When the (10-11) surface of aluminum (Al) in R-3m (12.2 Å thick film) is calculated with HISS, the calculated E_gap is 0.00 eV. In experiments on bulk Al (phase not stated), the band gap is 0 eV (a metal, no gap).
When Mg₂Hg₂STe₃ in Pm is calculated with DFT-PBEsol, the calculated E_gap is 0.16 eV.
When Ge₃Si₂ in Imm2 is calculated with DFT-PBEsol (remark: doubtful: it relaxed to a cell whose proportions differ from the given one's by over 8%), the calculated E_gap is 0.29 eV. Measurements on Si0.4Ge0.6 (alloy, amorphous) find an optical gap of 1.53 eV (film, hydrogenated (about 10 at.% H), E04 gap (absorption 10^4 cm-1), photothermal deflection spectroscopy).
We ran DFT-PBEsol on InGa4P3NSb in Cm and found that its calculated E_gap is 0.00 eV.
When an atomically thin sheet of LuScS₂Br₂ in Pmm2 (2L) is calculated with DFT-r2SCAN, the calculated E_gap is 2.52 eV.
We ran DFT-HSE06 on NaVF₄(0 0 1) surface in P2₁/c (7.3 Å thick film) and found that its calculated E_gap is 3.26 eV.
When CaFAt in P4/nmm is calculated with HSEsol, the calculated E_gap is 3.81 eV.
We ran DFT-HSE06 on CoNi₃ in I4/mmm and found that its calculated E_gap is 0.00 eV.